DFT results

- RuPt2CuAl8 (P422), neutral Pt vacancy (next to 8 Al and 2 Cu), 24-atom cell: LAK density of states within about 0.4 eV of the Fermi level 0.393 states/eV per atom
- NiAs-type PtSn (P63/mmc), Bi substituting for Sn, 1 in 16: r2SCAN density of states within about 0.4 eV of the Fermi level 0.370 states/eV per atom
- AsSbSe2Y4 (No. 10), Sn substitutional on Sb, 1 out of 4: r2SCAN+SOC density of states within about 0.4 eV of the Fermi level 0.330 states/eV per atom
- Co2AlSi2 (P-3m1), As substituting for Co, 5.56% As: HSE12s density of states within about 0.4 eV of the Fermi level 0.141 states/eV per atom
- palladium selenide (Pd2Se3) (No. 167), neutral Pd vacancy, 30 atoms/cell: HSE12s density of states within about 0.4 eV of the Fermi level 0.404 states/eV per atom
- TaC (P63/mmc), neutral O interstitial, 36-atom cell: PBEsol density of states within about 0.4 eV of the Fermi level 0.396 states/eV per atom
- zirconium titanium cobalt selenide (Zr3Ti3CoSe2) (No. 189), Cl substitutional on Se, dopant: Cl, 8.33%: HSE06 density of states within about 0.4 eV of the Fermi level 0.485 states/eV per atom
- Ba2Au2Al6Si3 (I4mm): r2SCAN density of states within about 0.4 eV of the Fermi level 0.297 states/eV per atom
- Br4Cs2I2Ta (No. 139): TM density of states within about 0.4 eV of the Fermi level 0.750 states/eV per atom
- BBa2Ge2Ir2 (No. 12): r2SCAN density of states within about 0.4 eV of the Fermi level 0.345 states/eV per atom
- intermetallic AuAg2 (No. 139): r2SCAN density of states within about 0.4 eV of the Fermi level 0.267 states/eV per atom
- SrCo2Ga3 (Cmcm): r2SCAN density of states within about 0.4 eV of the Fermi level 0.691 states/eV per atom
- intermetallic Y2InGaAl4 (No. 123): AM05 density of states within about 0.4 eV of the Fermi level 0.349 states/eV per atom
- intermetallic Mo2CuAl9 (No. 149): v2-sregTM density of states within about 0.4 eV of the Fermi level 0.479 states/eV per atom
- intermetallic WMo3 (No. 123), neutral W-on-Mo antisite (next to 8 Mo), 32 atoms/cell: PBEsol density of states within about 0.4 eV of the Fermi level 0.622 states/eV per atom
- NiCu2Zn3 (P-3m1), Ag substituting for Cu (site 3 of 3), 1 in 12: r2SCAN+SOC density of states within about 0.4 eV of the Fermi level 0.340 states/eV per atom
- niobium tungsten molybdenum selenide (NbWMo2Se8) (No. 44), neutral Se vacancy (site 4 of 4), 24 atoms/cell: optB88-vdW (remark: doubtful: the cells may differ in a second way, such as a distortion that only some of them made, so their differences needn't come from the stated change) density of states within about 0.4 eV of the Fermi level 0.190 states/eV per atom
- Ta4AuC3 (P63/mmc), B substituting for C (site 2 of 2), 5.56% B: optB88-vdW density of states within about 0.4 eV of the Fermi level 0.385 states/eV per atom
- yttrium nickel silicide (YNiSi) (No. 109), Co substitutional on Ni, 1 out of 10: TM density of states within about 0.4 eV of the Fermi level 0.739 states/eV per atom
- Ba3Cd3Ga6LiZn2 (No. 5): SOGGA11 density of states within about 0.4 eV of the Fermi level 0.489 states/eV per atom
- PtSe2Te2Zr (No. 164), vanadium substitutional on Pt, 1 out of 4: rVV10 density of states within about 0.4 eV of the Fermi level 0.394 states/eV per atom, spin polarisation near the Fermi level 13.21 %, net spin moment of the cell 0.770 μB, largest spin moment on one atom 1.057 μB
- intermetallic Au3Ag2 (No. 139), neutral Au vacancy (next to 4 Ag and 8 Au), 25 atoms/cell: r2SCAN density of states within about 0.4 eV of the Fermi level 0.246 states/eV per atom
- intermetallic PdAg8 (No. 139): optB86b-vdW density of states within about 0.4 eV of the Fermi level 0.262 states/eV per atom
- intermetallic Ti2Sn (No. 194), Bi substitutional on Ti (11-fold site), 1 out of 24: optB86b-vdW density of states within about 0.4 eV of the Fermi level 0.995 states/eV per atom
- 4H-metallic silver (No. 194), Li substitutional (site 2 of 2), 1 out of 36: r2SCAN density of states within about 0.4 eV of the Fermi level 0.263 states/eV per atom
- Nb3TiC2Sn2 (P3m1), neutral Ti-on-Nb antisite (site 3 of 3), 32-atom cell: r2SCAN density of states within about 0.4 eV of the Fermi level 0.508 states/eV per atom
- intermetallic Ti3Cu2Al (No. 123), neutral Al vacancy, 24 atoms/cell: HSE06 density of states within about 0.4 eV of the Fermi level 0.870 states/eV per atom
- C2HfN2Ti3 (No. 47), O substitutional on N (next to 2 Hf and 4 Ti), dopant: O, 12.5%: r2SCAN density of states within about 0.4 eV of the Fermi level 0.273 states/eV per atom
- hafnium tantalum niobium carbide (Hf2Ta3Nb3C8) (No. 12), Mn substitutional on Hf, 1 out of 4: PBEsol density of states within about 0.4 eV of the Fermi level 0.370 states/eV per atom, spin polarisation near the Fermi level 4.17 %, net spin moment of the cell 1.704 μB, largest spin moment on one atom 1.984 μB
- indium gallium aluminum arsenide (InGa2AlAs4) (No. 12), neutral In-on-Ga antisite, 32 atoms/cell: HSE06 density of states within about 0.4 eV of the Fermi level 0.287 states/eV per atom
- Cu2GeS3 (copper germanium sulphide) (No. 44): SCAN+rVV10 density of states within about 0.4 eV of the Fermi level 0.118 states/eV per atom
- yttrium palladium germanide (YPdGe2) (No. 12), Ni substitutional on Pd, 1 out of 8: PBEsol (remark: doubtful: the cells may differ in a second way, such as a distortion that only some of them made, so their differences needn't come from the stated change) density of states within about 0.4 eV of the Fermi level 0.334 states/eV per atom